Computed values

Within r2SCAN, a Zn atom (bonded to 4 O; 3.99 Å from the defect) at an O vacancy (charge 0; the missing O was bonded to 1 In, 1 Ga and 2 Zn; nearest metals Ga at 1.5 Å, Zn at 1.7 Å, In at 2.3 Å, Zn at 2.6 Å and Zn at 3.3 Å) in InGaZnO4 in the amorphous phase (remark: such values missed their lab check; a learned potential made the glass) is found to have a quadrupole coupling C_Q of ⁶⁷Zn of 17.5 MHz and a field-gradient asymmetry η of 0.77.